rhombohedral magnesium selenide (space group R3m, no. 160) by r2SCAN+rVV10 → vibrational free energy (50 K) 35 meV/atom, vibrational free energy (100 K) 31 meV/atom, vibrational free energy (200 K) 13 meV/atom, vibrational free energy (298 K) -16 meV/atom, vibrational free energy (600 K) -146 meV/atom, vibrational free energy (1000 K) -378 meV/atom
monoclinic dimanganese diphosphate (space group P2_1/c, no. 14) by r2SCAN+U → vibrational free energy (50 K) 88 meV/atom, vibrational free energy (100 K) 87 meV/atom, vibrational free energy (200 K) 78 meV/atom, vibrational free energy (298 K) 63 meV/atom, vibrational free energy (600 K) -14 meV/atom, vibrational free energy (1000 K) -169 meV/atom